Computed values

## clean W(110) vs. amorphous SiO2 with 4.1 OH/nm², initial uptake of triethylaluminium after the inhibitor (dimethylamino)trimethylsilane (100 Pa; a full layer wherever it stays), precursor at 10 Pa
transition-state theory on rev-vdW-DF2//r2SCAN+rVV10 (no better than guessing on published processes) results
remark: this method missed its lab check on sticking probabilities; first steps on ideal surfaces, not a film's selectivity; one patch of a glass that a learned potential made; the limits are for a further step that takes 1 s or no time; the slab has a lower form; this approach missed its lab check on selectivity; uptake on SiO2 may be too high; uptake on W(110) is rough
lower bound on the uptake rate on W(110) relative to that on SiO2 at 250 °C, as log10: 10.1
upper bound on log10 of the uptake-rate ratio, W(110) to SiO2, at 250 °C: 11.1